BaSr2Ti3O9 (P-3m1) was studied in LDA+U, where its calculated band gap equals 2.19 eV.
orthorhombic yttrium orthochromite (-1.5% equibiaxial strain in (001)) was studied in GGA-PBE (remark: not the ground state), where its calculated band gap equals 1.13 eV.
Within r²SCAN, FePtNi6 (P4/mmm) (+2.25% [100]/[001] shear strain) is found to have a calculated band gap of 0.00 eV.
HfWNb2O8 (Cmm2) was studied in GGA-PBE, where its calculated band gap equals 0.00 eV.
Bi2Sb2Se3Te3 (C2/m) was studied in PBEsol+D3(BJ), where its calculated band gap equals 0.00 eV.
Within GGA-PBEsol, dimanganese boride (I4/mcm) (at the lattice parameters of Ni2B) is found to have a calculated band gap of 0.00 eV. Experiment gives unstrained Mn2B (phase not stated) a band gap of 0 eV (a metal, no gap).
Within HSE06, a free-standing 2D crystal of GeSSe is found to have a calculated band gap of 0.81 eV.
CaCu5-type SrCu5 (P6/mmm) (+4.5% biaxial strain in the (0001) plane, other dimensions held) was studied in GGA-PBE, where its calculated band gap equals 0.00 eV.